{"compound": "Sn-doped GaP (F-43m, 7.7×10²⁰ cm⁻³, 3.12% of Ga sites substituted)", "system": "without spin-orbit coupling, periodic arrangement of neutral dopant atoms, undoped bulk r2SCAN cell dimensions", "method": "TASK on r2SCAN geometries", "remark": "the same calculation in HSE06 missed its lab check", "optical effective mass of the undoped host in the rigid-band approximation at the same electron concentration [m_e]": 0.402, "rigid-band unscreened plasma energy of the pristine host at equal electron density [eV]": 1.63}
{"compound": "Si3Ge (P-4m2) with Ga on 0.521% of the Si sites (1.9×10²⁰ cm⁻³)", "system": "ordered alloy, periodic array of neutral dopants, site beside 2 Si and 2 Ge, at the undoped r2SCAN lattice, site symmetry mm2, no spin-orbit coupling", "method": "TASK on r2SCAN geometries", "remark": "the same calculation in HSE06 missed its lab check; another form is close in energy, and other methods may prefer it", "rigid-band m*_opt of the dopant-free host at matched hole concentration [m_e]": 0.286, "unscreened free-carrier plasma energy from rigid emptying of the undoped host's valence bands to the same hole concentration [eV]": 0.952}
{"compound": "C-doped BAs (F-43m, 3.12% of As sites substituted, 1.1×10²¹ cm⁻³)", "system": "without spin-orbit coupling, periodic arrangement of neutral dopant atoms, undoped bulk r2SCAN cell dimensions", "method": "LAK on r2SCAN geometries", "remark": "the same calculation in HSE06 missed its lab check", "rigid-band m*_opt of the dopant-free host at matched hole concentration [m_e]": 0.357, "unscreened free-carrier plasma energy from rigid emptying of the undoped host's valence bands to the same hole concentration [eV]": 2.10}
{"compound": "Si-substituted cubic BN (F-43m) ([Si] = 5.3×10²¹ cm⁻³, 6.25% of B sites)", "system": "without spin-orbit coupling, periodic arrangement of neutral dopant atoms, undoped bulk r2SCAN cell dimensions", "method": "TASK on r2SCAN geometries", "remark": "the same calculation in HSE06 missed its lab check", "optical effective mass of the undoped host in the rigid-band approximation at the same electron concentration [m_e]": 0.456, "rigid-band unscreened plasma energy of the pristine host at equal electron density [eV]": 4.01}